Computed values

bare (001) surface of monoclinic HfO2, etch step *HfF + HF(g) → *HfF-F + H (on 1 O), where F is shared with Hf (HF splitting its H-F bond; once the site has reacted with 1 HF), 1.06 nm² cell / r²SCAN+rVV10 (remark: the surface is metastable, as it has a lower form) / length of the new Hf-F bond in the product 2.13 Å
diffusive transport of lithium in the bulk of rhodium / r²SCAN (remark: this method missed its lab check) / energy of the substitutional Li above the most stable state of Li there 0.00 eV / energy of the pair of substitutional Li and a vacancy on Rh sites above the most stable state of Li there 1.79 eV / energy of the Li interstitial or interstitialcy above the most stable state of Li there 3.10 eV
GaAs (F-43m), Si on As's site at the Ga core of the Frank partial of vacancy type, Burgers vector 1/3⟨111⟩, line along ⟨110⟩, fault plane (111), lowest core structure found, one defect per 16.0 Å of line / r²SCAN / distance from Si to its nearest atom (in the bulk, charge -1) 2.37 Å / Löwdin charge of Si (in the bulk, charge -1) -0.07 e
amorphous InGaZnO_x (In/Ga/Zn molar ratio 5/1/3), O atom (bonded to 1 In, 1 Ga and 2 Zn; 3.93 Å from the defect) at interstitial H (charge -1; as a hydroxyl; nearest metals Ga at 2.3 Å, Zn at 2.4 Å, In at 2.7 Å, Zn at 2.8 Å and In at 2.9 Å) / r²SCAN (remark: not checked against measurements; a learned potential made the glass; it may ionize in a larger cell; metals trap two of the electrons, and in HSE06 such forms are almost never as stable as charge +1; includes a lasting rearrangement of the glass; without the cell's charged background, about 0.2 eV higher per unit of positive charge; with the core hole its sign may differ) / initial-state O 1s binding-energy shift (relative to its element's mean in the defect-free film) -0.34 eV / initial-state O 1s binding-energy shift (relative to the same atom without the defect) -0.05 eV
isolated Cr atom on pristine Pnma-NiSi(010) (b < a, c) / transition-state theory on r²SCAN+rVV10 (remark: this method missed its lab check on barriers; the adatom is metastable, as it's lower once it enters or rearranges the surface; the thin slab distorts; the surface is metastable, as it has a lower form) / rate per path of hopping in the second easiest direction (25 °C) 3.6e-12 s⁻¹ / rate per path of hopping in the second easiest direction (100 °C) 2.8e-07 s⁻¹ / rate per path of hopping in the second easiest direction (250 °C) 0.11 s⁻¹ / rate per path of hopping in the second easiest direction (400 °C) 130 s⁻¹
bare Co(0001), ordered monolayer of the carboxylic acid C12H24O3 (R-COOH → RCOO* + ½ H2, R = 11-hydroxyundecyl), 5.44 molecules per nm², 2 per cell / rev-vdW-DF2 (remark: this kind of calculation missed its lab check; such changes were mostly too negative) / change in work function on coating -1.13 eV
AlCTi2 (P63/mmc), Cl bound to the C vacancy / PBEsol on rescaled r²SCAN geometries (remark: not checked against measurements) / log10 of the vacancies per host atom needed to trap half of the Cl (100 °C) -34.5 / log10 of the vacancies per host atom needed to trap half of the Cl (400 °C) -19.2 / log10 of the vacancies per host atom needed to trap half of the Cl (800 °C) -12.1
hexagonal La2O3 (P-3m1), Ge on La's site next to Y on La's site, charge +1, atom: Y with 6 O at 2.23 to 2.48 Å, part of the defect / r²SCAN / Bader charge of Y (ground state) 2.21 e